| crystal | space group | system | method | remark | result |
|---|---|---|---|---|---|
| Cs2PdAs2 | Cmcm | - | r2SCAN+rVV10 | - | phonon contribution to the Helmholtz free energy (T = 50 K) 17 meV atom⁻¹; phonon contribution to the Helmholtz free energy (T = 100 K) 8 meV atom⁻¹; phonon contribution to the Helmholtz free energy (T = 200 K) -25 meV atom⁻¹; phonon contribution to the Helmholtz free energy (T = 298 K) -70 meV atom⁻¹; phonon contribution to the Helmholtz free energy (T = 600 K) -250 meV atom⁻¹; phonon contribution to the Helmholtz free energy (T = 1000 K) -550 meV atom⁻¹ |
| MnFe4SiB2 | I4/mcm, No. 140 | - | r2SCAN | - | average on-site force constant of Mn 261 N/m; average on-site force constant of Fe 194 N/m; average on-site force constant of Si 236 N/m; average on-site force constant of B 174 N/m |
| rhombohedral PrZnPO | - | 300 K | r2SCAN | - | median heat-carrier MFP 82 nm; median phonon group velocity (heat-carrying modes) 2.8 km s⁻¹; median phonon lifetime (heat-carrying modes) 26 ps |
| reidite-type HfSiO4 | - | 300 K | r2SCAN | - | median heat-carrier MFP 87 nm; median phonon group velocity (heat-carrying modes) 3.6 km s⁻¹; median phonon lifetime (heat-carrying modes) 21 ps |
| Cd3BeSe4 | P-43m, No. 215 | p-type carriers | HSE06 with spin–orbit coupling | - | absolute Seebeck coefficient S(T = 300 K) at doping level N = 1e+18 cm⁻³ 578 uV/K; absolute Seebeck coefficient S(T = 300 K) at doping level N = 1e+19 cm⁻³ 380 uV/K; absolute Seebeck coefficient S(T = 300 K) at doping level N = 1e+20 cm⁻³ 191 uV/K; absolute Seebeck coefficient S(T = 300 K) at doping level N = 1e+21 cm⁻³ 68 uV/K |
| BaB4Se7 | Pmn21 | - | r2SCAN | without LO-TO splitting | highest-frequency Γ mode without LO–TO splitting 672 cm^-1 |
| ordered CuIn0.5Ga0.5S2 | I-42m, No. 121 | - | r2SCAN | - | Cu–S nearest-neighbor distance 2.30 Å; Ga–S nearest-neighbor distance 2.30 Å; In–S nearest-neighbor distance 2.49 Å |
| CaCu2O4 | I41/a | - | r2SCAN | - | highest polar LO phonon frequency 691 cm^-1 |
| ordered SnSe1.5S0.5 | Pm, No. 6 | - | r2SCAN+rVV10 and r2SCAN | signs depend on the cell's orientation | d31 coefficient -0.1 pC/N; d32 coefficient -0.9 pC/N; d33 coefficient 0.8 pC/N; d35 coefficient -2.7 pC/N |
| Dy2O2(SO4) | C2/c, No. 15 | - | r2SCAN | - | dysprosium phonon band centre 137 cm^-1; sulfur phonon band centre 700 cm^-1; oxygen phonon band centre 495 cm^-1 |
| delta-GeS2 | I41/acd | - | r2SCAN+rVV10 and r2SCAN | - | electron Fröhlich parameter α_e 0.670; conduction-band polaron binding energy 28 meV; polaronic electron mass 0.70 m_e; hole–LO-phonon Fröhlich coupling α_h 1.29; hole-polaron binding energy E_b 54 meV; polaron mass for holes 2.7 m_e |
| Ag2SnTe3 | Cmc21, No. 36 | p-type carriers | r2SCAN with spin–orbit coupling | The undoped crystal's own electrons and holes change the coefficient by 10 μV/K or more up to 10¹⁸ per cm³ at 300 K, up to 10¹⁹ at 600 K and up to 10²⁰ at 900 K, and the second set's often at heavier doping and lower temperature too. Those values, of which some even have their sign reversed, hang on the gap, and on giving electrons and holes the same relaxation time. r2SCAN usually makes a gap too narrow. HSE06 gives these bands a gap of 0.38 eV | (PF/τ)_max (300 K) 4.2 ×10¹⁰ W/(m K² s); (PF/τ)_max (600 K) 13 ×10¹⁰ W/(m K² s); (PF/τ)_max (900 K) 23 ×10¹⁰ W/(m K² s) |